{"formula": "ordered Cd0.75Hg0.25S0.75Se0.25", "sg": "R3m", "xc": "r²SCAN", "crystallographic density D_x [g/cm^3]": 5.610, "average nearest-neighbor distance ⟨d_NN⟩ [Å]": 2.565, "unit-cell parameter a [Å]": 8.422, "unit-cell edge length c [Å]": 10.31, "avg. NN distance at the Hg site (4 neighbors) [Å]": 2.597}